Simulation summary

HSE06+D3(BJ) gives an isolated sheet of Cl1 Cu1 Se2 (P21/c) (thickness 1 layer) an electron effective mass m* of 1.10 mₑ.
r2SCAN predicts that Al1 N2 Y1 (Pna21) has an electron effective mass m* of 0.83 mₑ.
HSE06 gives K1 Rh1 Te2 (R3m) an electron effective mass m* of 0.25 mₑ.
vdW-DF-cx predicts that Ag3 Al4 Au1 S2 Te6 (P1) has an electron effective mass m* of 0.13 mₑ.
r2SCAN gives Fr1 Li1 Se2 Zn1 (I-4m2) an electron effective mass m* of 0.19 mₑ.
PBEsol gives Tl2MnGeCl6 (R-3) (remark: not the ground state; doubtful) an electron effective mass m* of 0.91 mₑ.
PBEsol gives Ge3 O8 Zn2 (C2/m) an electron effective mass m* of 0.26 mₑ.
r2SCAN predicts that Ag2B2SSe3 (C2) has an electron effective mass m* of 0.30 mₑ.
r2SCAN predicts that Li4Ga4S4TeSe3 (P1) has an electron effective mass m* of 0.34 mₑ.
r2SCAN predicts that a sheet of H2P2ZrO6 (P-3) (1 layer) has an electron effective mass m* of 1.19 mₑ.
r2SCAN+rVV10 predicts that an isolated sheet of Br3 Na1 Sn1 (Cmc21) (thickness of 2 layers) has an electron effective mass m* of 0.41 mₑ.
r2SCAN gives Mg6 Se1 Te5 (C2/m) (remark: doubtful) an electron effective mass m* of 0.24 mₑ.
LDA gives Ba1 Ga2 Se4 (Cccm) an electron effective mass m* of 0.37 mₑ.
r2SCAN-L gives a sheet of AlGeTe3 (P-31m) (2 layers) an electron effective mass m* of 0.25 mₑ.
LDA predicts that Pb3 S2 Se1 (Immm) (remark: doubtful: the gap is so narrow that the bands may be inverted) has an electron effective mass m* of 0.12 mₑ.
HSE06 gives Mg5 S1 Se5 Sr1 (Cm) (remark: doubtful) an electron effective mass m* of 0.38 mₑ.
r2SCAN+D3(BJ) gives Ag2Au2As3PO8 (Pm) an electron effective mass m* of 0.68 mₑ.
PBEsol+D3(BJ) predicts that Cd3 Se2 Te3 Zn2 (Imm2) has an electron effective mass m* of 0.05 mₑ.
PBEsol predicts that Cs4SeSO6 (P3m1) has an electron effective mass m* of 1.44 mₑ.
r2SCAN gives Sr3SeTeS (C2/m) (remark: doubtful) an electron effective mass m* of 0.39 mₑ.
r2SCAN predicts that H6 Hf1 K2 (P-62m) has an electron effective mass m* of 1.52 mₑ.
PBEsol gives Br2 Cd1 I4 In1 Rb1 (C2) an electron effective mass m* of 0.51 mₑ.
r2SCAN gives Cu1 Hf2 La1 N4 (Cmcm) an electron effective mass m* of 0.59 mₑ.
HISS+SOC gives an isolated sheet of Hf1 Pt2 S2 Se4 (C2/m) (thickness of 2 layers) an electron effective mass m* of 0.79 mₑ.
LDA predicts that ScInGaAlO6 (R3) has an electron effective mass m* of 0.34 mₑ.
r2SCAN+D3(BJ) gives an isolated sheet of Ca1 O4 Sb2 (C2/m) (thickness 1 layer) an electron effective mass m* of 1.32 mₑ.
HSE06+D3 gives an isolated sheet of In1 S1 Sb1 (C2/m) (thickness of 4 layers) an electron effective mass m* of 0.20 mₑ.
mBJ predicts that O9 Si1 Sn2 Zn3 (C2) has an electron effective mass m* of 0.47 mₑ.
HISS predicts that Li3Hg2In3Se6S2 (P1) has an electron effective mass m* of 0.20 mₑ.
r2SCAN+D3(BJ) predicts that an isolated sheet of Br6 Sr1 Th1 (Pmma) (thickness 1 layer) (remark: doubtful) has an electron effective mass m* of 9.30 mₑ.
vdW-DF3-opt1 gives YScAl2N4 (R3m) an electron effective mass m* of 0.31 mₑ.
r2SCAN+D3(BJ) gives Cs4 O4 Ru1 (I4/m) (remark: not the ground state) an electron effective mass m* of 5.24 mₑ.